Simulation summary

formula & space group & method & workfunction [eV] \\
\hline
(110)-oriented Pt$_{4}$BaCs surface & F-43m & r²SCAN+rVV10 & 2.74 \\